First-principles data

Q: What does DFT-r2SCAN give for Hf2In2C (R-3m)?
A: The states at the Fermi level is 0.33 per eV per atom.

Q: What does DFT-r2SCAN give for hexagonal GdNi4B (No. 191)?
A: The states at the Fermi level is 0.36 per eV per atom.

Q: What does DFT-r2SCAN give for cubic MgCu7 (No. 225)?
A: The states at the Fermi level is 0.31 per eV per atom.

Q: What does DFT-r2SCAN give for orthorhombic Y6Ru5Pd (No. 71)?
A: The states at the Fermi level is 0.53 per eV per atom.

Q: What does DFT-r2SCAN give for LaAg2 (P6/mmm)?
A: The states at the Fermi level is 0.77 per eV per atom.

Q: What does DFT-r2SCAN give for tetragonal Ni15In4Si (No. 123)?
A: The states at the Fermi level is 0.73 per eV per atom.

Q: What does r2SCAN+rVV10 give for monoclinic Sn6As2Te3S (No. 12)?
A: The states at the Fermi level is 0.42 per eV per atom.

Q: What does DFT-r2SCAN give for orthorhombic Y6Ni2Zn (No. 71)?
A: The states at the Fermi level is 0.88 per eV per atom.

Q: What does DFT-r2SCAN give for monoclinic CaCoP (No. 12)?
A: The states at the Fermi level is 0.43 per eV per atom.

Task: estimate the DFT-r2SCAN result for orthorhombic Ba2PtGa5 (No. 63).
Answer: states at the Fermi level 0.27 per eV per atom

Task: estimate the DFT-r2SCAN result for Ba3Rh4Sn4 (I-43m).
Answer: states at the Fermi level 0.51 per eV per atom

Q: What does DFT-r2SCAN give for cubic CaYAuSn (No. 216)?
A: The states at the Fermi level is 0.31 per eV per atom.